Crystal; Symmetry; Method; Lowest optical phonon frequency at Γ (imaginary shown as negative) [1/cm]; Average high-frequency dielectric constant; Mean long-wavelength refractive index
orthorhombic KNaAu2Se2; Amm2; r2SCAN+D3(BJ); 24.97; 5.321; 2.307